Computed values

## Ba1 Ga1 Li1 P2 [I-4m2, tetragonal], uniaxial strain ε = +2% along [001]
PBE+D3 results
mh* (harmonic average over directions): 0.247 m_e
energy relative to the unstrained structure: 2.087 meV per atom
uniaxial stress (tension positive): 1.634 GPa